r2SCAN+D3(BJ) predicts that a sheet of ZrSe2I2 (C2/m) (4 layers) has an electron affinity χ of 4.52 eV. DFT (PBEsol) gives the point defect Mo_{Ru}^0 (next to 6 Ru, 4 Ta and 4 W) in Ta2W2MoRu5 (P2/m) (pure-element reservoirs, 30-atom supercell) an E_form of 0.08 eV. PET-OMAD-S (machine-learned potential) predicts that HfNbIn (I4mm) (remark: without LO-TO splitting) has a highest-frequency Γ mode without LO–TO splitting of 180 cm^-1. DFT (PBEsol) gives Cd substituting for Mn (site 1 of 2) in Mn4CrSe8 (R-3m) (1 in 8) a ΔE_sub of 0.37 eV. r2SCAN meta-GGA gives Hf3Zr2Ti2N7 (C2/m) an a of 10.01 angstrom, a cell parameter along the b axis of 4.482 angstrom, a unit-cell parameter c of 7.072 angstrom, a ρ of 9.645 g/cm³, a mean nearest-neighbour (NN) spacing of 2.196 angstrom and a conventional unit-cell parameter β of 98.19 °. HSE03+SOC gives a (100) slab of Sc3SiN (thickness: approx. 9 Å, indexing: ordered cell, substitution: In for outermost Sc) a DOS near E_F (about ±0.2 eV) of 0.431 states/eV per atom. DFT (PBEsol) gives Hf substituting for Zr in ScZrCoZn (F-43m) (25% Hf) a DOS near E_F (about ±0.4 eV) of 0.811 states/eV per atom. r2SCAN meta-GGA predicts that LaPdZn2Si(010) (Imm2) (8.6 Å thick layer) has a mean nearest-neighbour (NN) spacing of 2.558 angstrom, a height difference between the highest and lowest nuclei in the film of 6.944 angstrom and a shortest interatomic distance of 2.374 angstrom. r2SCAN meta-GGA predicts that Sr8Cu7Pd (Amm2) (near pair) has a minimum Pd–Pd separation of 2.705 angstrom. r2SCAN+SOC predicts that a neutral Zn vacancy in PtCu6Zn (P4/mmm) (32-atom cell) has a DOS near E_F (about ±0.4 eV) of 0.300 states/eV per atom. r2SCAN meta-GGA gives Ca3NiIn3Ge2(10-10) (P-62m) (6.3 Å thick layer) a DOS near E_F (about ±0.2 eV) of 0.849 states/eV per atom. DFT (PBEsol) gives NiAgCu2 (R3m) (remark: doubtful) a net magnetic moment μ of 0.06 μB/atom. DFT-LDA predicts that Hf4CoZn (P4/mmm) has a net magnetic moment μ of 0.03 μB/atom. DFT (PBEsol) predicts that rock-salt NpN(001) (19.2 Å thick layer) has a net magnetic moment μ of 1.47 μB/atom. r2SCAN meta-GGA predicts that the point defect Ni_{Ru} in Ru2B3 (P63/mmc) (1 in every 16 substituted) has an a of 2.907 angstrom, a unit-cell parameter c of 12.71 angstrom, a ⟨d_NN⟩ (dopant site, 7-fold coordination) of 2.133 angstrom and a relative change in volume per atom of -0.571 %. optB88-vdW predicts that the point defect I_{Te} (6-fold site) in Nb3Te4 (P63/m) (1 in every 16 substituted) (remark: doubtful: it includes the strain energy of another functional's geometry) has a ΔE_sub of 0.33 eV.